First-principles data

Within PBEsol on rescaled r²SCAN geometries, cleavage through a sheet of Os on Ir sites in the (111) plane of Ir in Fm-3m (3.91 Os per nm² or 1 per 4 primitive cells of the plane, neutral cell, cut between atomic planes 2.22 Å apart) (remark: not checked against measurements) is found to have a relaxed W_sep (total for the two surfaces) of 5.51 J/m^2.